DFT results

Ge5SiN8 in R-3m, No. 166, +0.75% biaxial strain in the (11-20) plane; GGA-PBE (remark: doubtful); me* 0.21 m0
Mg2CdZnO4 (magnesium cadmium zinc oxide) in Pm, No. 6, +2.25% shear strain between [001] and [010]; GGA-PBEsol; me* 0.22 m0
Ba3Mn2O8 in R-3m, +1.5% uniaxial strain along [0001]; GGA-PBEsol; me* 1.64 m0
Sn3Se4S2, 2D sheet, +2% uniaxial strain in its plane, at right angles to a shortest lattice vector, other dimensions held; GLLB-SC; me* 0.36 m0